Computed values

interstitial oxygen near the 4H-SiC(11-20)/SiO2 interface, depth of 1.0 Å in amorphous SiO2 from interface 2, 2 Si neighbor(s) in charge state +2, 2 Si neighbor(s) in charge state -2 / TASK (remark: one site in one model; a metastable level in HSE06; its rebonding leaves an atom further out short of a bond; the same calculation in HSE06 missed its lab check) / 0/-1 CTL referenced to the 4H-SiC VBM: 2.60 eV / -1/-2 CTL referenced to the 4H-SiC VBM: 1.49 eV